With r2SCAN, we obtain for Sc3Ru2Ga4 [C2/m] a reflectance (450 nm) of 50 %, a reflectance (550 nm) of 52 %, a reflectance (633 nm) of 54 % and a reflectance (650 nm) of 54 %.
With r2SCAN+rVV10, we obtain for Sr2PoBr2 [P-3m1] a field gradient Vzz (Br) of -1.68 ×10²¹ V/m², a field gradient's asymmetry (Br) of 0.00, a quadrupole coupling size (Br) of 12.6 MHz and a highest NQR line (Br) of 6.28 MHz.
With r2SCAN, we obtain for YRhTe [F-43m, No. 216] a gap slope with pressure of 62.9 meV/GPa, a theoretical gap slope with log volume of -6.66 eV, a theoretical least direct gap slope with log volume of -6.66 eV and a hydrostatic bulk modulus of 106 GPa.
With r2SCAN shifted to the HSE06 gap, we obtain for ZrMo2O8 [C2/c] an onset of direct absorption at 1 per μm of 4.52 eV, a theoretical onset above band gap of 0.17 eV, an onset of direct absorption at 10 per μm of 4.77 eV, a direct absorption at 589 nm of 0.00 per μm and an efficiency of an ideal solar cell 0.5 μm thick by direct absorption of 0.0 %.